Calculations on gaseous Cr(CO)4(PF3) (name: tetracarbonyl(trifluorophosphine)chromium) with ωB97X-D3(BJ) yield a Hirshfeld charge on the Cr atom of 0.22 e, a least positive Hirshfeld charge on one carbonyl ligand of -0.11 e, a most positive Hirshfeld charge on one carbonyl ligand of -0.04 e and a Hirshfeld charge on the trifluorophosphine ligand of 0.01 e.